Calculated properties

According to r2SCAN meta-GGA, CaPb2Hf3O9 in Cmmm (at 4.5 GPa) has a mean electron mass of 0.58 electron masses.

At the sX-LDA level, rock-salt BaO in Fm-3m (+3% shear strain between [001] and [110]) (remark: doubtful) shows a mean electron mass of 0.48 electron masses. In the lab, unstrained BaO (phase not stated) shows an electron mass of 0.59 m_e (600 K, Hall mobility).

At the TM level, CS14 in R-3m (at 2 GPa) (remark: doubtful) shows a mean electron mass of 0.53 electron masses.

According to vdW-DF-cx, Ba2CaTe3 in P-3m1 has a mean electron mass of 0.31 electron masses.

According to rev-vdW-DF2, rhombohedral MoS2 (+4.5% shear strain between [1-100] and [0001]) (remark: doubtful) has a mean electron mass of 0.65 electron masses. In experiments on MoS2 (P63/mmc), the electron mass is 0.85 m_e (approximate, electron-doped surface layer, density of order 1e13 cm-2, ARPES).

According to vdW-DF-cx, SbGaO3 in Pnma has a mean electron mass of 1.16 electron masses.

At the r2SCAN meta-GGA level, Pb2LiCuS2F2 in P-4m2 (-2.4% biaxial strain in the (001) plane) (remark: doubtful) shows a mean electron mass of 0.33 electron masses.

According to HSE12s, La2SiO5 in C2/c (-1.5% biaxial strain in the (001) plane) has a mean electron mass of 0.70 electron masses.

At the DFT-LDA level, PbAu2GeO4 in I222 shows a mean electron mass of 1.35 electron masses.

At the HSE06+D3 level, Xe in Im-3m (at 2 GPa) shows a mean electron mass of 0.34 electron masses.

At the r2SCAN+rVV10 level, In2ScAl2N5 in I-4m2 (on the lattice of In2GaAl2N5) shows a mean electron mass of 0.25 electron masses.

According to TASK, CaTiSeO6 in P312 has a mean electron mass of 0.94 electron masses.

At the r2SCAN meta-GGA level, Sr2AuAsO6 in C2/m (remark: doubtful) shows a mean electron mass of 3.46 electron masses.

According to MS-PBEl, Na2TiWN4 in I-4 (remark: doubtful) has a mean electron mass of 1.10 electron masses.

According to r2SCAN meta-GGA, C2H8CoN2O4Te2 in P2_1/c (at 8 GPa) has a mean electron mass of 0.86 electron masses.

According to mTASK, Ba2TlVO6 in R-3 has a mean electron mass of 0.31 electron masses.